Calculated properties

Crystal  Space group  Method  ρ [g/cm^3]  Decomposition energy (negative if stable) [meV per atom]  Cohesive energy [eV per atom]  Density of states at the Fermi level [per eV per atom]
hexagonal Y3ScSi3  P63/mcm  r²SCAN  3.56  188  5.01  0.40